stepped (000-1) surface of 4H-SiC (bilayer step height), all other surface sites capped by H, reaction CH3* → CH3(g) (desorption of a radical) at a surface Si atom at a step's edge, a neighbouring Si bears H, 2.62 nm² cell / r2SCAN+rVV10 / length of the Si-C bond before it breaks 1.89 Å